DFT results

* Ca₂Ag₂Al in C2/m, no. 12: r²SCAN real part ε_1 of the complex permittivity for 633 nm light -12, imaginary part of the dielectric constant at a wavelength of 633 nm 12
* Ru2TiSn in P4/mmm: r²SCAN real part ε_1 of the complex permittivity for 633 nm light 20, imaginary part of the dielectric constant at a wavelength of 633 nm 23
* WNi₆Al in P4/mmm, no. 123: r²SCAN real part ε_1 of the complex permittivity for 633 nm light -8.7, imaginary part of the dielectric constant at a wavelength of 633 nm 37
* Zr₃Cu₃O in Fd3̄m, no. 227: r²SCAN real part ε_1 of the complex permittivity for 633 nm light -5.4, imaginary part of the dielectric constant at a wavelength of 633 nm 20
* BaPd₂In₉ in P6/mmm, no. 191: r²SCAN real part ε_1 of the complex permittivity for 633 nm light -20, imaginary part of the dielectric constant at a wavelength of 633 nm 24
* Ag₃Au₂Zn in Cmmm, no. 65: r²SCAN real part ε_1 of the complex permittivity for 633 nm light -17, imaginary part of the dielectric constant at a wavelength of 633 nm 4.6
* ZrV₃B₄ in Pmm2, no. 25: r²SCAN real part ε_1 of the complex permittivity for 633 nm light 3.7, imaginary part of the dielectric constant at a wavelength of 633 nm 21
* Nb₂Ru₅GaB₂ in P4/mbm, no. 127: r²SCAN real part ε_1 of the complex permittivity for 633 nm light 17, imaginary part of the dielectric constant at a wavelength of 633 nm 29
* ZrNbCu₂Sn₄ in P4mm, no. 99: r²SCAN real part ε_1 of the complex permittivity for 633 nm light 6.5, imaginary part of the dielectric constant at a wavelength of 633 nm 27
* CoNi₂Rh in I4̄m2, no. 119: r²SCAN real part ε_1 of the complex permittivity for 633 nm light -13, imaginary part of the dielectric constant at a wavelength of 633 nm 32
* ScRh₆Ir in P4/mmm, no. 123: r²SCAN real part ε_1 of the complex permittivity for 633 nm light -27, imaginary part of the dielectric constant at a wavelength of 633 nm 39
* spinel CuIr₂S₄: r²SCAN real part ε_1 of the complex permittivity for 633 nm light 12, imaginary part of the dielectric constant at a wavelength of 633 nm 4.8
* Ca₃Mg₃In₈ in Immm, no. 71: r²SCAN real part ε_1 of the complex permittivity for 633 nm light -6.3, imaginary part of the dielectric constant at a wavelength of 633 nm 33
* ZrFe₂P₂ in I4/mmm, no. 139: r²SCAN real part ε_1 of the complex permittivity for 633 nm light 3.4, imaginary part of the dielectric constant at a wavelength of 633 nm 15
* ThIrAl in P6̄2m, no. 189: r²SCAN real part ε_1 of the complex permittivity for 633 nm light 3.0, imaginary part of the dielectric constant at a wavelength of 633 nm 20
* Ba₂Ag₄Ga₃Al in P4̄m2, no. 115: r²SCAN real part ε_1 of the complex permittivity for 633 nm light -13, imaginary part of the dielectric constant at a wavelength of 633 nm 15
* YPdAu in I4mm, no. 107: r²SCAN real part ε_1 of the complex permittivity for 633 nm light -0.58, imaginary part of the dielectric constant at a wavelength of 633 nm 8.3
* LiSr₃Cd in Cmcm, no. 63: r²SCAN real part ε_1 of the complex permittivity for 633 nm light -6.1, imaginary part of the dielectric constant at a wavelength of 633 nm 4.4
* LaPd₈ in I4/mmm, no. 139: r²SCAN real part ε_1 of the complex permittivity for 633 nm light -6.2, imaginary part of the dielectric constant at a wavelength of 633 nm 18
* Sr₂Ni₄ZnSb₃ in P4̄m2, no. 115: r²SCAN real part ε_1 of the complex permittivity for 633 nm light -4.9, imaginary part of the dielectric constant at a wavelength of 633 nm 13
* CaLaMgSn in F4̄3m, no. 216: r²SCAN real part ε_1 of the complex permittivity for 633 nm light 5.2, imaginary part of the dielectric constant at a wavelength of 633 nm 18
* Ta₄Rh₃Pd₉ in P6̄m2, no. 187: r²SCAN real part ε_1 of the complex permittivity for 633 nm light 20, imaginary part of the dielectric constant at a wavelength of 633 nm 35
* Ba₂CrH₆ in Fm3̄m, no. 225: r²SCAN real part ε_1 of the complex permittivity for 633 nm light 1.7, imaginary part of the dielectric constant at a wavelength of 633 nm 0.76
* BaPt₅Ge₂ in Immm, no. 71: r²SCAN real part ε_1 of the complex permittivity for 633 nm light -1.3, imaginary part of the dielectric constant at a wavelength of 633 nm 21